Computed values

monoclinic RhSbTe (space group P21/c) was studied in r2SCAN, where its CIE 1976 lightness equals 77, its colour parameter a* equals 0.00, its yellowness (b*) equals -2 and its chroma (C*ab) equals 2. Within r2SCAN, Ca3SbO6 (space group R-3) is found to have a bulk modulus K of 106 GPa. hexagonal Sc3Ir3Ge2Si (space group P-62m) was studied in r2SCAN, where its calculated band gap in the presence of spin-orbit coupling equals 0.00 eV. cubic HfCoPtZn (space group F-43m) was studied in r2SCAN, where its n(Hf 5d) per atom summed over filled states equals 3.3, its band center ε_5d − EF of occupied Hf states equals -3.01 eV, its n(Co 3d) per atom summed over filled states equals 7.8, its band center ε_3d − EF of occupied Co states equals -2.14 eV, its n(Pt 5d) per atom summed over filled states equals 8.9 and its band center ε_5d − EF of occupied Pt states equals -4.16 eV. CrO(PO4) (space group Cc) was studied in r2SCAN+U, where its dNN(P–O) equals 1.52 Å and its dNN(Cr–O) equals 1.54 Å. RbFePdF6 (space group P312) was studied in HSE06, where its calculated VBM–CBM gap equals 4.15 eV. Within r2SCAN, hexagonal YAgSi (space group P-62m) (remark: metallic, and in good metals electrons carry most of the heat) is found to have a B/G of 1.58, a longitudinal wave velocity of 5.29 km/s, a transverse wave speed cT of 3.10 km/s, a vm of 3.43 km/s, a Debye temperature of 377 K and a κL,min of 0.87 W/m-K. hexagonal Sc2CrRu3 (space group P63/mmc) was studied in r2SCAN, where its magnetic moment per atom equals 0.00 μB/atom.